DFT results

Q: What does DFT-PBEsol give for CuInSiSe4 (I-4)?
A: The elastic constant C13 is 33.30 GPa, the elastic constant C33 is 53.51 GPa, the elastic constant C44 is 30.21 GPa, the Poisson's ratio (Hill average) is 0.280, the longitudinal speed of sound in a polycrystal is 3.562 km/s and the transverse speed of sound in a polycrystal is 1.970 km/s.

Task: estimate the DFT-PBEsol result for LaAlGa2O6 (R-3).
Answer: elastic constant C13 75.31 GPa, elastic constant C33 277.8 GPa, elastic constant C44 45.23 GPa, Poisson's ratio (Hill average) 0.303, longitudinal speed of sound in a polycrystal 6.724 km/s and transverse speed of sound in a polycrystal 3.576 km/s

Task: estimate the DFT-PBEsol result for Cu4ZrS4 (No. 121).
Answer: elastic constant C13 68.72 GPa, elastic constant C33 122.2 GPa, elastic constant C44 34.86 GPa, Poisson's ratio (Hill average) 0.314, longitudinal speed of sound in a polycrystal 5.299 km/s and transverse speed of sound in a polycrystal 2.758 km/s

Q: What does DFT-HSE06 give for Sr3AsIBr2 (No. 123)?
A: The elastic constant C13 is 9.50 GPa, the elastic constant C33 is 75.43 GPa, the elastic constant C44 is 13.67 GPa, the Poisson's ratio (Hill average) is 0.239, the longitudinal speed of sound in a polycrystal is 3.676 km/s and the transverse speed of sound in a polycrystal is 2.154 km/s.

Task: estimate the DFT-PBEsol result for La2Ru3Mn (No. 166).
Answer: elastic constant C13 110.1 GPa, elastic constant C33 178.5 GPa, elastic constant C44 16.69 GPa, largest spin moment on one atom 3.069 μB, Poisson's ratio (Hill average) 0.441 and longitudinal speed of sound in a polycrystal 4.061 km/s

Task: estimate the DFT-PBEsol result for BaMgAg2 (R-3m).
Answer: elastic constant C13 18.71 GPa, elastic constant C33 48.71 GPa, elastic constant C44 13.41 GPa, Drude plasma energy (mean over directions) 4.863 eV, Drude plasma energy (in the basal plane) 5.450 eV and Drude plasma energy (along c) 3.398 eV

Q: What does DFT-PBEsol give for CsPbIrH6 (No. 156)?
A: The elastic constant C13 is 8.57 GPa, the elastic constant C33 is 26.98 GPa, the elastic constant C44 is 7.46 GPa, the Poisson's ratio (Hill average) is 0.277, the longitudinal speed of sound in a polycrystal is 2.301 km/s and the transverse speed of sound in a polycrystal is 1.279 km/s.

Q: What does DFT-PBEsol give for HfTi2SnC4 (No. 156)?
A: The elastic constant C13 is 118.7 GPa, the elastic constant C33 is 164.0 GPa, the elastic constant C44 is 58.24 GPa, the Poisson's ratio (Hill average) is 0.352, the longitudinal speed of sound in a polycrystal is 5.818 km/s and the transverse speed of sound in a polycrystal is 2.781 km/s.

Task: estimate the DFT-PBEsol result for CsLaIn2I6 (No. 146).
Answer: elastic constant C13 8.10 GPa, elastic constant C33 10.77 GPa, elastic constant C44 3.89 GPa and Poisson's ratio (Hill average) 0.418

Q: What does DFT-HSE06 give for FeNiSi2 (P4/mmm)?
A: The elastic constant C13 is 161.1 GPa, the elastic constant C33 is 264.4 GPa, the elastic constant C44 is 15.66 GPa, the largest spin moment on one atom is 1.702 μB, the Poisson's ratio (Hill average) is 0.411 and the longitudinal speed of sound in a polycrystal is 6.143 km/s.

Task: estimate the DFT-PBEsol result for Sr3Y2Ag2O5Se2 (No. 139).
Answer: elastic constant C13 51.93 GPa, elastic constant C33 110.2 GPa, elastic constant C44 29.03 GPa, Poisson's ratio (Hill average) 0.339, longitudinal speed of sound in a polycrystal 4.604 km/s and transverse speed of sound in a polycrystal 2.274 km/s

Task: estimate the WC result for LuGaSe2 (No. 166).
Answer: elastic constant C13 27.81 GPa, elastic constant C33 77.94 GPa, elastic constant C44 35.20 GPa, Poisson's ratio (Hill average) 0.225, longitudinal speed of sound in a polycrystal 3.542 km/s and transverse speed of sound in a polycrystal 2.110 km/s

Task: estimate the optB88-vdW result for CaAuAs (No. 187).
Answer: elastic constant C13 21.82 GPa, elastic constant C33 81.49 GPa, elastic constant C44 15.97 GPa, Poisson's ratio (Hill average) 0.337, longitudinal speed of sound in a polycrystal 3.538 km/s and transverse speed of sound in a polycrystal 1.754 km/s

Task: estimate the DFT-PBEsol result for SrCaNiGa (No. 160).
Answer: elastic constant C13 14.28 GPa, elastic constant C33 28.56 GPa, elastic constant C44 6.34 GPa, Drude plasma energy (mean over directions) 4.109 eV, Drude plasma energy (in the basal plane) 4.330 eV and Drude plasma energy (along c) 3.629 eV

Task: estimate the DFT-PBEsol result for MoGaSb (I4mm).
Answer: elastic constant C13 87.96 GPa, elastic constant C33 282.5 GPa, elastic constant C44 131.2 GPa, Drude plasma energy (mean over directions) 1.829 eV, Drude plasma energy (in the basal plane) 1.707 eV and Drude plasma energy (along c) 2.051 eV

Q: What does DFT-PBEsol give for ordered Mg0.4Zn0.6S0.4Te0.6 (No. 160)?
A: The elastic constant C13 is 31.41 GPa, the elastic constant C33 is 93.06 GPa, the elastic constant C44 is 15.14 GPa, the Poisson's ratio (Hill average) is 0.329, the longitudinal speed of sound in a polycrystal is 4.154 km/s and the transverse speed of sound in a polycrystal is 2.099 km/s.